rutile titanium dioxide, Ti-site vacancy, spin magnetic moments of 1 and 0 μB in charge states -3 and -4, respectively by HSE06 (remark: one charge is never the lowest (negative U); an unsure charge correction; depends on the cell's size; the host itself traps this carrier about as well) → transition level above valence band (-3/-4) 0.31 eV, transition level below conduction band (-3/-4) 3.11 eV
ligand redistribution RhCl₃(g) + SiH(CH₃)₃(g) → RhHCl₂(g) + SiCl(CH₃)₃(g) by ωB97M-V//ωB97X-D3(BJ) (remark: not checked against measurements; a ground state's spin is unsure) → activation enthalpy at 298 K (from separated reactants, triplet path) -80.6 kJ/mol
monoclinic zirconia (space group P2₁/c), complex formed by La at the Zr position and N at the O position, charge +1, spin 1/2, on the O site with 3 Zr at a mean 2.09 Å, about C1 symmetry, nucleus: N with 1 O at 1.38 Å, 2 Zr at 2.18 to 2.31 Å and 1 La at 2.94 Å, part of the defect and with the most spin by r2SCAN on HSE06 geometries → quadrupole coupling eQVzz/h of ¹⁴N -6.66 MHz, net spin on the atom (in its Voronoi cell) 0.757 electrons
gaseous Si(OMe)3(acac), name: (acetylacetonato)trimethoxysilane by r2SCAN-D4//ωB97X-D3(BJ) (remark: not checked against measurements) → vertical ionization energy 8.27 eV, adiabatic ionization energy 7.79 eV, vertical electron affinity 0.29 eV, adiabatic electron affinity 0.93 eV, anion vertical detachment energy 1.30 eV
dissociation of gaseous Ni(C₂H₄)(CO)₂ into Ni(C₂H₄)(CO) and CO by CCSD(T)//ωB97X-D3(BJ) (remark: not checked against measurements; some of this molecule's thresholds have a large triples correction) → bond dissociation energy at 0 K 1.64 eV
TiN(111), with a full layer of NH in the places of the next N, Si atom (in SiH2; bonded to 2 H, and to 2 N of the surface) of reacted SiH2I2 (split into SiH2 (on N) and 2 × I (with no bond to the surface)), coverage 1.08 per nm² by r2SCAN ΔSCF on r2SCAN+rVV10 geometries (remark: not checked against measurements; an idealized termination; other products may be lower) → core-level Si 2p3/2 binding-energy shift (relative to Si bonded to 2 H and 2 I in gaseous SiH2I2, after adding the adsorbate-free surface's work function) -4.70 eV, initial-state part of the Si 2p3/2 shift (relative to Si bonded to 2 H and 2 I in gaseous SiH2I2, after adding the adsorbate-free surface's work function) -2.97 eV, final-state (screening) part of the Si 2p3/2 shift (relative to Si bonded to 2 H and 2 I in gaseous SiH2I2, after adding the adsorbate-free surface's work function) -1.73 eV
reaction Ni(cyclo[C(CHCH3)CHCHCHCH])(EtCp)* → Ni(EtCp)* + cyclo[C(CHCH3)CHCHCHCH]* on Al/Ni-terminated NiAl(110) by harmonic transition-state theory on r2SCAN+rVV10//rev-vdW-DF2 (remark: the same calculation in rev-vdW-DF2 missed its lab check on barriers; an adsorbate's ring lies on the surface, and has nearly left its metal; no saddle, as the path falls straight to the products) → log10 of the forward rate constant in s⁻¹ (200 °C) 10.3, log10 of the forward rate constant in s⁻¹ (300 °C) 10.8, log10 of the forward rate constant in s⁻¹ (400 °C) 11.2
polar o-phase (Pca21) Hf₀.₅Zr₀.₅O₂(001) with RuAl(110) top and bottom contacts shorted together, 8 cation planes thick, ordered alloy, CsCl-type RuAl strained to fit the film, abrupt single-domain model, polarization counted from cubic fluorite, with 1/2 N added for each outermost cation at its top interface, polarized away from the top interface, at the interface that the polarization points away from by r2SCAN+rVV10 (remark: not checked against measurements) → greatest height of the film's O beyond its outermost cations 1.77 Å